Simulation summary

W₂GeSiO₈ (Imm2, No. 44); DFT (PBE); density of states within about 0.4 eV of the Fermi level: 0.367 states/eV per atom
LiPb₂O₆I (Fm-3m, No. 225), (111) plane strained biaxially by +1.5%; DFT (PBE); electron effective mass: 0.87 m_e